DFT results

Within r2SCAN, an In atom (bonded to 5 O; 2.90 Å from the defect) at an O vacancy holding one H (charge +1; as H on metal; the missing O was bonded to 3 In; nearest metals In at 1.9 Å, In at 2.0 Å, In at 2.9 Å, In at 3.6 Å and In at 3.7 Å) in non-crystalline In₂O₃ (remark: such values missed their lab check, which had only other elements; a learned potential made the glass) is found to have a ¹¹⁵In C_Q of -261 MHz and an asymmetry parameter of the nuclear quadrupole interaction of 0.60.

Within transition-state theory on rev-vdW-DF2//r2SCAN+rVV10, the reaction HfCp(NMe2)3 → Hf(C5H5)(NMe2)2* + NMe2* (HfCp(NMe2)3 = (cyclopentadienyl)tris(dimethylamido)hafnium) at a full inhibitor layer of acetylacetone (enol) (bound by Hacac → C5H7O2* + ½ H2; 2.5 per nm²) on bare Ru(0001) (1.57 nm² cell, gas at 10 Pa) (remark: not checked against measurements; an unconfirmed saddle; the inhibitors move aside, over an unknown barrier; with estimated vibrations) is found to have a log10 of the rate constant from the adsorbed state in s⁻¹ at 250 °C of -17.3.

gaseous Ru(C6H6)(C4H6) (name: (benzene)(butadiene)ruthenium) was studied in ωB97X-D3(BJ), where its Hirshfeld charge of the ruthenium atom equals 0.33 e, its Hirshfeld charge on the benzene ligand equals -0.02 e and its Hirshfeld charge on the butadiene ligand equals -0.31 e.

Within r2SCAN, an O atom (bonded to 4 Zn; 3.91 Å from the defect) at interstitial H (charge +1; as a hydroxyl; nearest metals Zn at 2.5 Å, Zn at 2.5 Å, Zn at 2.5 Å, Zn at 2.6 Å and Zn at 2.7 Å) in a-InZnO (In:Zn = 1:5) (remark: not checked against measurements; a learned potential made the glass; without the cell's charged background, about 0.2 eV higher per unit of positive charge; with the core hole its sign may differ) is found to have an O 1s binding energy shift in the initial-state approximation, relative to the O mean in the pristine film of -0.10 eV and an initial-state contribution to the O 1s binding energy shift, referenced to the same atom with no defect present of 0.17 eV.

Within r2SCAN+rVV10 with PBEsol's Born charges and ε∞, rutile TiO2 with 2 In for Ti and 2 interstitial Li in 8 formula units (lowest arrangement found, stress-free, space group C2, the ideal rutile cell's axes a ≤ b, single domain at 0 K and fixed strain) (remark: this method missed its lab check; the cell is polar, so this may be a frozen ferroelectric's response; undoped rutile TiO2 comes out much too soft) is found to have a large-signal permittivity along c over ±1 MV/cm of 81.4, an induced dipole moment per unit volume at 1 MV/cm along +c or −c, whichever is dielectrically stiffer of 6.43 μC cm⁻², a W_st at 1 MV/cm (along c, stiffer sense) of 3.12 J/cm³, a P(1 MV/cm) − P(0) along c in the softer sense of 7.81 μC cm⁻² and a stored energy density at 1 MV/cm along c (softer field polarity) of 4.01 J/cm³.

the gas-phase reaction ZrCpCl3 → ZrCpCl2 + Cl was studied in optB88-vdW//PBE0-D3(BJ) (remark: not checked against measurements), where its molar reaction enthalpy at 298 K equals 463.1 kJ/mol.

the dissociative attachment process e + TaHF → F + TaH⁻ in the gas phase was studied in PBE0-D3(BJ)//ωB97X-D3(BJ) (remark: not checked against measurements; a ground state's spin is unsure), where its thermochemical threshold E_th(0 K) equals 5.59 eV.

Within PBEsol, a random distribution of molybdenum vacancies in Mo₂N (space group I4₁/amd, tetragonal) (3.1 defects per 100 lattice sites, i.e. 5% of the Mo sublattice) (remark: the perfect host distorts too; even the perfect host changes shape in PBEsol, so it may not keep this structure) is found to have a shortest N–N distance of 2.71 Å, a smallest separation between any nitrogen atom and its nearest molybdenum neighbour of 1.96 Å and a shortest Mo–Mo distance of 2.59 Å.

An In atom (bonded to 5 O; 2.53 Å from the defect) at interstitial H (charge -1; as a hydroxyl; nearest metals In at 2.5 Å, In at 2.6 Å, In at 2.8 Å, Zn at 2.8 Å and Ga at 3.0 Å) in amorphous In-Ga-Zn-O (In:Ga:Zn = 1:1:2) was studied in r2SCAN (remark: not checked against measurements; a learned potential made the glass; metals trap two of the electrons, and in HSE06 such forms are almost never as stable as charge +1; includes a lasting rearrangement of the glass; without the cell's charged background, about 0.2 eV higher per unit of positive charge; with the core hole its sign may differ), where its In 1s binding energy shift in the initial-state approximation, relative to the In mean in the pristine film equals 0.04 eV and its initial-state contribution to the In 1s binding energy shift, referenced to the same atom with no defect present equals 0.17 eV.

Ag on Al's site in wurtzite AlN (space group P63mc) (charge -2, no free-carrier scattering, 1e20 defects/cm³, averaged over directions) was studied in r2SCAN + T-matrix and Boltzmann transport (remark: this method missed its lab check on dopants that give free carriers), where its LTC at 300 K with the defect modelled solely by its mass difference ΔM equals 148 W/mK.

A surface Ga atom (bonded to 3 O, and to F of the adsorbate; 1.3 Å below the adsorbate-free surface's top heavy atom) beside reacted F2 (split into F (on Ga and Zn) and F (on Ga)) on a-InGaZnO₄ functionalized with OH at 6.9 groups/nm² (coverage = 0.86/nm2) was studied in HSE06 ΔSCF on r2SCAN+rVV10 geometries (remark: its lab check passed, but had no case like this; one small patch, and a learned potential made the glass; the surface is metastable, as it has a lower form; other products may be lower), where its Ga 2p3/2 binding energy shift relative to the substrate peak equals 0.83 eV.

the scission of the Si-N bond of Si(NHSiH₃)₂(NH₂)-NHSiH₃ (a Si3N4 model cluster) by HF₂⁻ in aqueous solution (extra explicit waters: 3, etchant: 1 M, mechanism: associative) was studied in ωB97M-V/C-PCM//B3LYP-D4 (remark: this method missed its lab check; probably overstates the barrier, as another protonated group would leave first; ωB97M-V's Si-N barriers are far below those from measured etch rates), where its ΔG‡ at 25 °C (maximum rise in G from the reactants or any prior minimum) equals 74.8 kJ/mol and its log10 of the Eyring rate constant per bond (s⁻¹) at 25 °C and 1 M etchant equals -0.3.

An In atom (neighbours O at 2.15, 2.21, 2.30 and 2.31 Å; nearest metal Zn at 3.13 Å; 2.02 Å from the defect) with the most spin in its sphere at an O vacancy (charge +1; the missing O was bonded to 2 In and 1 Zn; nearest metals In at 2.0 Å, Zn at 2.1 Å, In at 2.3 Å, In at 3.1 Å and Zn at 3.8 Å) in a-InZnO (In:Zn = 1:1) was studied in HSE06 on r2SCAN geometries (remark: a learned potential made the glass; it may ionize in a larger cell; this form is never the stable one in HSE06), where its s-orbital spin population in the atom's PAW sphere equals 0.187 electrons, its p-electron spin moment of the atom within its PAW sphere equals 0.077 electrons and its local d spin magnetization in the PAW sphere equals 0.003 electrons.

H_i near the SiO₂/Si₀.₇₅Ge₀.₂₅(110) interface, Si₀.₇₅Ge₀.₂₅ strained to Si (8.5 Å deep in Si₀.₇₅Ge₀.₂₅ from interface 2, bonded to 2 Si in the +1 charge state and to 1 Si in the -1 state) was studied in r2SCAN (remark: one site in one model; shallow levels aren't counted), where its most stable defect charge state with the Fermi energy at the valence-band maximum of Si₀.₇₅Ge₀.₂₅ equals 1 e and its equilibrium charge state with E_F at the conduction band edge of Si₀.₇₅Ge₀.₂₅ equals -1 e.

Within PBE0-D3(BJ) on r2SCAN+rVV10 geometries, the reaction P-O + HF → P-F + H-O of one molecule with one P-O bond in amorphous phosphosilicate with a 1:8 phosphorus-to-silicon atom ratio (represented by Si₃₂P₄O₇₄) (at a representative 1.56 Å P–O bond, attacked P coordinated by 4 O, leaving O by 1 P and 1 Si, P–O–Si angle 143°) (remark: the glass is a bond-switching model) is found to have a calculated gamma-point energy gap of the simulation cell before exposure to the molecule of 7.85 eV, a calculated Γ–Γ gap of the periodic cell at the reactant-complex geometry of 7.89 eV and a calculated product-state energy gap of the cell at the Gamma point of 7.86 eV.

the gas-phase dissociative electron attachment e⁻ + SnEtCl → SnCl⁻ + C2H5 was studied in CCSD(T)//ωB97X-D3(BJ) (remark: not checked against measurements), where its thermochemical threshold E_th(0 K) equals 0.83 eV.